{"compound": "orthorhombic CdAu₂SnS₄", "space_group": "Pmma", "method": "r2SCAN", "atomic volume [A^3/atom]": 23.9}
{"compound": "cubic Hf₃TiPt₄", "space_group": "Im-3m", "method": "r2SCAN", "remark": "the magnetic order is undecided", "largest atomic magnetic moment [μ_B]": 0.54, "saturation magnetization [T]": 0.00, "magnitude of the spin polarisation of the Fermi-level density of states [%]": 0.00, "energy gain of the FM state over the most stable alternative spin configuration [meV per magnetic atom]": -1}
{"compound": "monoclinic Y₄Bi₃O₆F₉", "space_group": "Pc", "system": "temperature: 300", "method": "Boltzmann equation in PET-MAD, on a structure that the potential relaxed and DFT didn't", "mean LTC at room temperature (phonon Boltzmann equation, machine-learned force field) [W m-1 K-1]": 1.33, "largest eigenvalue of the κl tensor at room temperature (MLIP + BTE) [W m-1 K-1]": 1.82, "lowest directional lattice thermal conductivity at room temperature from the Boltzmann transport equation with a machine-learning interatomic potential [W m-1 K-1]": 1.05, "ratio of κL along the most conductive direction to that along the least conductive at room temperature (Boltzmann transport, ML interatomic potential)": 1.73, "average lattice thermal conductivity without isotope scattering at room temperature from the Boltzmann transport equation with a machine-learned interatomic potential [W m-1 K-1]": 1.34, "mean relative phonon linewidth at room temperature (BTE, machine-learning potential) [%]": 4.72}
{"compound": "tetragonal YCo₂Si₂", "space_group": "I4/mmm", "system": "spin-orbit: if heavy", "method": "phonons alone in r2SCAN, at 300 K", "resistivity due to phonon scattering at room temperature, calculated with the r2SCAN functional and any correction for spin-orbit interaction [μΩ-cm]": 12.13, "electron MFP at room temperature (r²SCAN, incl. SOC correction if any) [nm]": 13.1}